First-principles data

compound & symmetry & system & method & remark & surface energy σ [J m⁻²] \\
\hline
AsLaP & P2_1/c & (001) surface, 10.1-Å-thick slab & r²SCAN+SOC & doubtful: it includes the strain energy of another functional's geometry & 1.04 \\
Y-Cu-In compound Y4CuIn & P2_1/m & (110) surface, 8.3-Å-thick slab & HISS & doubtful: it includes the strain energy of another functional's geometry & 1.14 \\
Ta-Ni-Al compound TaNiAl2 & P4/mmm & (110) surface, 4.0-Å-thick slab & r2SCAN & - & 1.98 \\
rock-salt SbY & - & (001) surface, 18.4-Å-thick slab & HSE06 & doubtful: it includes the strain energy of another functional's geometry & 0.58 \\
Ca-Pt-Au compound Ca2PtAu & Amm2 & (010) surface, 5.8-Å-thick slab & MS-PBEl & doubtful: it includes the strain energy of another functional's geometry & 0.93 \\
Sc-Ti-Zn compound ScTi2Zn6 & P6/mmm & (10-10) surface, 12.7-Å-thick slab & PET-MAD-S 1.6 (machine-learned potential) & - & 1.69 \\
Ag2In2Sn & P4/mbm & (100) surface, 8.2 Å film & PBEsol & - & 0.67 \\
Hg2Zn3Te5 & I-4m2 & (100) surface, 4.4 Å film & PBEsol & - & 0.22 \\
Hf4CuZn & P4/mcc & (101) surface, 7.9 Å film & PBEsol & - & 1.92 \\
FeSbSe & P2_1/c & (100) surface, 11.3-Å-thick slab & PBEsol & - & 1.15 \\
Ag2CuSnSe4 & I-4 & (100) surface, 11.7 Å film & r²SCAN+D3(BJ) & doubtful: it includes the strain energy of another functional's geometry & 0.65 \\
neodymium aluminum hydride (NdAlH6) & R-3m & (11-20) surface, 6.3-Å-thick slab & PET-OMat-S (machine-learned potential) & - & 0.37 \\
Nb-W-Pt compound Nb6WPt & I4/mmm & (100) surface, 9.2-Å-thick slab & SOGGA & doubtful: it includes the strain energy of another functional's geometry & 2.66 \\
Ti-Nb-Ru compound TiNb2Ru3 & P4/mmm & (110) surface, 4.3-Å-thick slab & r²SCAN+SOC & doubtful: it includes the strain energy of another functional's geometry & 2.28 \\
Co-Pt-Cu compound CoPtCu4 & P-3m1 & (11-20) surface, 7.8-Å-thick slab & PET-OMat-S (machine-learned potential) & - & 1.74 \\
hafnium zirconium molybdenum nitride (Hf2ZrMo3N6) & P-62m & (10-10) surface, 4.4-Å-thick slab & HSE06 & doubtful: it includes the strain energy of another functional's geometry & 2.56 \\
Ca-Zn-Sn compound Ca6Zn5Sn & Immm & (001) surface, 7.7-Å-thick slab & r²SCAN+D3(BJ) & - & 0.92 \\
palladium boride (Pd2B) & Pnnm & (110) surface, 10.4-Å-thick slab & HSE06 & doubtful: it includes the strain energy of another functional's geometry & 1.35 \\
Ru-Ni-Al compound Ru3NiAl6 & Amm2 & (010) surface, 4.3-Å-thick slab & MACE-MPA-0 (machine-learned potential) & - & 1.68 \\
calcium lanthanum thorium nitride (CaLa2ThN4) & I4/mmm & (100) surface, 10.2-Å-thick slab & PBEsol & - & 0.67 \\
La2SbTe3 & P4/nmm & (100) surface, 11.1-Å-thick slab & HSE06 & doubtful: it includes the strain energy of another functional's geometry & 0.76 \\
Ir2Rh & P-3m1 & (0001) surface, 6.6 Å film & r²SCAN+SOC & - & 2.40 \\
rock-salt AsSc & Fm-3m & (001) surface, 13.5-Å-thick slab & PBEsol & - & 0.79 \\
K3OBr & P4/mbm & (100) surface, 18.2 Å film & BLYP & doubtful: it includes the strain energy of another functional's geometry & 0.20 \\
Hf-Ti-Mo-Co compound HfTiMoCo & F-43m & (110) surface, 6.6-Å-thick slab & HSE06 & doubtful: it includes the strain energy of another functional's geometry & 2.63 \\
hafnium tantalum niobium oxide (Hf2TaNbO8) & Cmm2 & (100) surface, 10.2-Å-thick slab & HSE12s & doubtful: it includes the strain energy of another functional's geometry & 0.67 \\
rutile O2Ru & - & (100) surface, 6.7-Å-thick slab & LDA & doubtful: it includes the strain energy of another functional's geometry & 2.04 \\
BaIr2 & P4332 & (001) surface, 10.0 Å film & LDA & doubtful: it includes the strain energy of another functional's geometry & 1.88 \\
Sr-Pt-Sn compound Sr2Pt2Sn & C2/c & (010) surface, 8.9-Å-thick slab & SevenNet-l3i5 (machine-learned potential) & - & 0.65 \\
iron aluminum silicide (Fe6AlSi5) & Immm & (001) surface, 11.7-Å-thick slab & PBEsol & - & 2.34 \\
Zr-Au-Al compound ZrAu2Al & Fm-3m & (110) surface, 7.0-Å-thick slab & HSEsol & doubtful: it includes the strain energy of another functional's geometry & 1.60 \\
HfTiInN & P-3m1 & (11-20) surface, 7.9 Å film & r²SCAN+SOC & doubtful: it includes the strain energy of another functional's geometry & 1.84 \\